PBE0@PBE run on C2Ca-I, uniaxially strained by +3% along [110], zero transverse strain finished: calculated E_gap = 3.49 eV
AM05 run on AsGaInSb in P4mm finished: calculated E_gap = 0.00 eV
HSE06 run on zinc-blende AlP, biaxially strained by +0.5% in the (001) plane finished: calculated E_gap = 2.31 eV; vs measured: unstrained AlP (F-43m): band gap 2.43 eV
HSE06@PBE run on B3InN4 in P-43m, biaxially strained by -0.75% in the (001) plane finished: calculated E_gap = 4.64 eV
optB88-vdW run on rock-salt ZrN in Fm-3m finished: calculated E_gap = 0.00 eV; vs measured: band gap 0 eV (NaCl type, a metal, no gap)
GFN1-xTB (tight binding) run on cubic BAs in F-43m finished: calculated E_gap = 1.25 eV; vs measured: band gap 1.8 eV (approximate value)
PBE run on InRu2W in Fm-3m finished: calculated E_gap = 0.00 eV
LAK run on ordered AlP0.5Sb0.5 in P-4m2, under uniaxial strain of +0.75% in the [001] direction finished: calculated E_gap = 1.22 eV
HSEsol run on ordered AlP0.5As0.5 in P-4m2, biaxially strained by +3% in the (001) plane finished: calculated E_gap = 1.76 eV
PBE+rVV10L run on GaInSb2 in C222 finished: calculated E_gap = 0.00 eV; vs measured: Ga0.5In0.5Sb (alloy, F-43m): band gap 0.34 eV
GW (G0W0@PBE) run on marcasite FeS2 finished: calculated E_gap = 0.66 eV
LDA run on Al2AsGa2P3 in P3m1, using the In2Al2P3As cell parameters finished: calculated E_gap = 0.97 eV